Task: estimate the CHGNet 0.3.0 (machine-learned potential) result for WV2N3 [P3, #143] (ε_biax = +2% in the (0001) plane).
Answer: E(ε) − E(0) 6.175 meV/atom and average in-plane stress (σxx + σyy)/2 (tensile > 0) 3.569 GPa

Task: estimate the DFT-PBEsol result for MnCuRbTe2 [I-4m2, #119] (-1.2% uniaxial strain parallel to [001]).
Answer: magnetic moment per atom 1.0 μB/atom

Task: estimate the DFT-r2SCAN result for Ga4Pd3Pt [R3, #146].
Answer: cell volume per atom 15 Å3/atom

Task: estimate the DFT-PBEsol result for Ti6CuCo5 [Cmmm, #65] (ε_biax = +1% in the (100) plane).
Answer: longest Ti–X distance (X = first-shell neighbor) 2.604 Å and out-of-plane strain normal to (100) -1.107 %

Q: What does DFT-PBEsol give for Al6N5As [R3] (+1% biaxial strain in the (0001) plane, other dimensions held)?
A: The calculated minimum vertical band gap is 1.902 eV.

Task: estimate the GFN1-xTB (tight binding) result for B5AlP5As [P3m1, #156] (+3% uniaxial strain parallel to [11-20]).
Answer: E(ε) − E(0) 9.177 meV/atom and σ_uniaxial (tensile > 0) 7.016 GPa

Q: What does DFT-HSE06 give for Hg3CdTe4 [Pmn21, #31] (ε_biax = -2.25% in the (001) plane)?
A: The calculated bandgap energy is 0.3 eV.

Task: estimate the r2SCAN+SOC result for BaAuZn [Cmcm] (remark: doubtful: it includes the strain energy of another functional's geometry).
Answer: enthalpy of formation -0.6 eV atom⁻¹

Task: estimate the DD-RSH-CAM result for CsTaI6 [C2/m].
Answer: calculated minimum vertical band gap 2.589 eV

Q: What does HSE06+D3(BJ) give for C12H11Cl3CoN6 [P-1, #2] (pressurized to 2 GPa)?
A: The calculated bandgap energy is 3.7 eV.

Task: estimate the MACE-MPA-0 (machine-learned potential) result for RuNi5 [Amm2].
Answer: enthalpy of formation 0.1 eV atom⁻¹

Task: estimate the DFT-r2SCAN result for Ti3Zr3N [P1, #1] (pressurized to 1.5 GPa).
Answer: lattice parameter a 4.922 Å, b-axis length 5.213 Å, lattice parameter c 5.489 Å, density 5.728 g/cc, average nearest-neighbor distance ⟨dNN⟩ 2.145 Å and minimum first-shell distance around Zr 2.214 Å